Formula  Case  Theory  Remark  Result
InGaZnO₄ with an amorphous structure  O atom (neighbours Ga at 1.91 Å (which has 4 O), Ga at 1.94 Å (4 O), In at 2.20 Å (5 O), Zn at 2.24 Å (4 O); 3.59 Å from the defect) at an O vacancy (charge 0; the missing O was bonded to 1 In, 1 Ga and 2 Zn; nearest metals Ga at 1.7 Å, Zn at 1.8 Å, Zn at 2.3 Å, In at 2.4 Å and Zn at 3.2 Å), 1 eV line broadening, absolute energy scale set by the measured peak of ZnO  r2SCAN with a full core hole  not checked against measurements; a learned potential made the glass  O K-edge XANES peak height (absolute cross section, peak 1 of 3) 1.58 Mb; O K-edge absorption cross section at the 2nd of 3 peaks 0.85 Mb; O K-edge absorption cross section at the 3rd of 3 peaks 0.40 Mb
amorphous InGaZnO_x (In/Ga/Zn molar ratio 1/3/2)  O atom (neighbours Ga at 1.82 Å (which has 4 O), Ga at 1.86 Å (5 O), In at 2.25 Å (6 O)), quenched structure 1, no defects, broadening of 1 eV, energy axis shifted so the ZnO peak matches experiment  r2SCAN with half a core hole  not checked against measurements; a learned potential made the glass  O K-edge XANES peak height (absolute cross section, peak 1 of 4) 1.10 Mb; O K-edge absorption cross section at the 2nd of 4 peaks 1.18 Mb; O K-edge absorption cross section at the 3rd of 4 peaks 0.79 Mb; maximum cross-section of the 4th of 4 peaks in the O K-edge absorption spectrum 0.41 Mb
amorphous In-Ga-Zn oxide (In:Ga:Zn = 1:3:6)  O atom (neighbours Ga at 1.93 Å (which has 4 O), Zn at 2.00 Å (4 O), Zn at 2.00 Å (4 O), In at 2.51 Å (5 O); 2.87 Å from the defect) at an O vacancy (charge +2; the missing O was bonded to 1 In and 2 Zn; nearest metals In at 2.3 Å, Zn at 2.6 Å, Zn at 2.9 Å, Zn at 2.9 Å and Zn at 3.1 Å), 1 eV broadening, energy scale calibrated to ZnO's measured peak  r2SCAN with half a core hole  not checked against measurements; a learned potential made the glass  O K-edge peak absorption cross section (single peak) 1.47 Mb
amorphous indium-zinc oxide (1:1 In:Zn)  O atom (neighbours Zn at 1.93 Å (which has 4 O), Zn at 1.94 Å (4 O), Zn at 1.97 Å (4 O)), quenched structure 1, no defects, broadening of 1 eV, energy axis shifted so the ZnO peak matches experiment  LAK with a full core hole on r2SCAN geometries  not checked against measurements; a learned potential made the glass  O K-edge XANES peak height (absolute cross section, peak 1 of 2) 1.13 Mb; O K-edge absorption cross section at the 2nd of 2 peaks 0.51 Mb